Calculated properties

crystal; symmetry; system; functional; remark; result
glassy SiO2 of low density; -; reaction Si-O + H2 → Si-H + H-O of one molecule with one Si-O bond, breaking one 1.63 Å bond, chosen for its low saddle-point energy, between an attacked Si with 4 O ligands and a leaving O linking 2 Si at an angle of 125°; r2SCAN+rVV10; "this method missed its lab check on reaction energies; the glass is a bond-switching model"; "free energy of reaction (each gas at 1 bar, 25 °C) 1.47 eV; free energy of reaction (each gas at 1 bar, 400 °C) 1.94 eV; free energy of reaction (each gas at 1 bar, 900 °C) 2.57 eV"
monoclinic HfO2; P2_1/c, #14; point defect W_Hf, best-case growth conditions for incorporation, μ_W = 0 eV and μ_Hf = -5.11 eV with the elemental standard states as zero; r2SCAN with HSE06 band edges; not checked against measurements; formation energy with Fermi level at valence band top (charge -4) 21.92 eV